Relaxed structures from a DFT study of these cases:
- bulk polar (Pca21) ZrO2; stress-free
- bulk bcc Mo; stress-free
- a shorted capacitor of polar (Pca21) ZrO2 (001) between Mo(110) electrodes; 8 cation planes thick, bcc Mo strained to fit the film, abrupt single-domain model

They can include metastable forms, forms that only their symmetry keeps from distorting, and reference structures, such as a clean host or a free molecule. Many lattices were held, and may come from another functional. Learned potentials proposed many of the starting structures, and made any amorphous part.

A periodic stack of film and electrode (55 Mo, 96 O and 48 Zr atoms), relaxed in r2SCAN+rVV10 with its third lattice vector free:
199
Lattice="5.2694 0 0 0 15.1772 0 0.5049 -1.9979 31.7163" pbc="T T T"
Zr 5.03 5.074 0.054
O 0.787 1.582 0.575
O 3.391 11.079 0.69
O 0.767 11.679 0.733
O 3.472 0.971 0.769
O 3.37 6.029 0.764
O 0.81 6.617 0.813
O 1.393 3.987 1.056
O 3.999 3.611 1.218
O 4.015 8.624 1.165
O 1.375 9.105 1.212
O 4.018 13.672 1.183
O 1.391 14.157 1.179
Zr 0.127 2.558 2.422
Zr 2.791 -0.111 2.499
Zr 2.724 4.975 2.493
Zr 0.133 7.68 2.516
Zr 2.772 10.059 2.475
Zr 0.148 12.711 2.481
O 4.553 0.917 3.236
O 1.906 1.594 3.17
O 4.506 5.981 3.22
O 4.553 11.035 3.217
O 1.92 11.734 3.226
O 1.877 6.649 3.272
O 3.793 3.606 3.736
O 1.146 3.945 3.68
O 3.816 8.672 3.738
O 1.203 14.095 3.745
O 1.192 9.041 3.757
O 3.841 13.716 3.753
Zr 5.094 -0.103 5.043
Zr 2.448 2.596 5.008
Zr 5.071 4.967 5.01
Zr 2.446 7.669 5.043
Zr 5.082 10.028 5.038
Zr 2.453 12.725 5.043
O 3.313 0.905 5.741
O 3.314 5.959 5.744
O 0.669 6.666 5.744
O 3.309 11.021 5.74
O 0.675 11.736 5.74
O 0.689 1.596 5.753
O 4.029 3.586 6.283
O 1.397 3.974 6.266
O 4.024 8.652 6.292
O 1.386 9.041 6.297
O 4.027 13.714 6.302
O 1.393 14.099 6.299
Zr 2.775 -0.09 7.576
Zr 0.145 2.614 7.565
Zr 2.78 4.964 7.564
Zr 0.14 7.658 7.572
Zr 2.775 10.019 7.574
Zr 0.143 12.719 7.577
O 4.545 0.913 8.291
O 1.905 1.599 8.315
O 4.556 5.941 8.261
O 1.924 6.677 8.254
O 4.556 11.009 8.258
O 1.926 11.742 8.26
O 3.838 3.584 8.838
O 1.204 3.976 8.837
O 3.837 8.645 8.833
O 1.203 9.041 8.831
O 3.836 13.72 8.844
O 1.204 14.1 8.839
Zr 5.097 -0.09 10.105
Zr 2.457 2.621 10.126
Zr 5.078 4.969 10.114
Zr 2.439 7.664 10.108
Zr 5.077 10.018 10.105
Zr 2.448 12.719 10.109
O 3.279 5.926 10.764
O 0.643 6.702 10.755
O 3.286 10.999 10.767
O 0.644 11.763 10.76
O 3.347 0.926 10.868
O 0.698 1.591 10.88
O 4.027 3.582 11.393
O 1.388 3.983 11.394
O 4.002 8.642 11.369
O 1.366 9.056 11.367
O 4.034 13.731 11.382
O 1.396 14.107 11.387
Zr 2.785 -0.1 12.643
Zr 5.413 7.677 12.642
Zr 2.777 10.011 12.638
Zr 5.415 12.707 12.635
Zr 5.437 2.626 12.672
Zr 2.791 4.998 12.654
O 4.617 5.893 13.226
O 1.964 6.752 13.214
O 4.576 10.975 13.242
O 1.952 11.789 13.234
O 1.935 1.61 13.389
O 4.497 0.974 13.569
O 3.899 3.588 13.938
O 1.258 3.979 13.948
O 3.847 8.623 13.909
O 1.212 9.082 13.91
O 3.852 13.714 13.922
O 1.223 14.125 13.942
Zr 5.088 -0.186 15.206
Zr 2.526 2.635 15.183
Zr 5.049 5.019 15.173
Zr 2.381 7.716 15.171
Zr 5.021 10.027 15.171
Zr 2.394 12.652 15.161
O 3.177 5.889 15.597
O 0.574 6.774 15.615
O 3.177 10.908 15.675
O 0.551 11.804 15.698
O 1.044 1.373 15.929
O 3.812 1.17 16.448
O 1.323 3.867 16.427
O 3.883 13.727 16.438
O 3.958 3.673 16.542
O 3.895 8.601 16.477
O 1.207 9.124 16.486
O 1.323 14.01 16.57
Zr 5.364 2.444 17.475
Zr 2.67 5.099 17.606
Zr 2.717 -0.161 17.729
Zr 5.354 7.697 17.682
Zr 2.745 9.871 17.734
Zr 5.292 12.761 17.741
O 4.598 5.836 17.933
O 2.011 6.973 17.93
O 4.14 11.202 18.133
O 1.736 1.487 18.522
O 1.469 11.398 18.502
O 1.034 4.179 18.937
Mo 4.822 5.683 20.002
Mo 0.743 0.222 20.13
Mo 2.128 7.314 20.054
Mo 3.743 -1.097 20.205
Mo 3.093 1.702 20.232
Mo 1.49 9.946 20.216
Mo 4.066 11.318 20.235
Mo 1.366 12.734 20.203
Mo 4.392 8.535 20.252
Mo 5.346 2.984 20.409
Mo 2.542 4.448 20.39
Mo 2.146 -0.382 22.346
Mo 0.678 7.806 22.301
Mo 3.044 9.23 22.337
Mo 5.471 10.638 22.32
Mo 2.615 12.028 22.318
Mo 5.039 13.385 22.345
Mo 4.54 0.931 22.377
Mo 1.655 2.323 22.412
Mo 4.048 3.728 22.425
Mo 1.147 5.131 22.402
Mo 3.551 6.477 22.366
Mo 1.664 9.949 24.445
Mo 3.57 -1.122 24.529
Mo 0.686 0.234 24.537
Mo 2.137 7.149 24.527
Mo 4.536 8.562 24.494
Mo 4.06 11.318 24.503
Mo 1.193 12.695 24.494
Mo 3.091 1.639 24.568
Mo 5.468 3.014 24.585
Mo 2.565 4.402 24.629
Mo 4.979 5.787 24.598
Mo 0.728 8.005 26.583
Mo 3.083 9.213 26.648
Mo 2.122 -0.446 26.726
Mo 4.509 0.876 26.743
Mo 1.618 2.252 26.726
Mo 5.529 10.628 26.661
Mo 2.632 11.959 26.663
Mo 5.008 13.364 26.715
Mo 4.004 3.654 26.797
Mo 1.191 5.079 26.797
Mo 3.489 6.444 26.764
O 5.636 6.853 28.202
Mo 4.021 11.168 28.736
Mo 4.478 8.604 28.787
Mo 1.278 12.721 28.751
Mo 3.604 -1.272 28.927
Mo 3.117 1.439 28.899
Mo 5.476 2.905 28.867
Mo 2.641 4.148 28.874
Mo 1.63 9.948 28.93
Mo 0.686 0.102 28.98
Mo 2.161 7.438 29.044
Mo 4.9 5.239 29.269
O 4.737 1.592 30.346
O 3.868 7.193 30.32
O 1.261 11.492 30.445
O 3.862 12.342 30.468
O 1.197 6.405 30.565
Zr 5.584 13.04 31.627
Zr 3.047 0.557 31.71
Zr 2.94 5.69 31.69
Zr 5.583 8.044 31.682
Zr 2.943 10.755 31.659
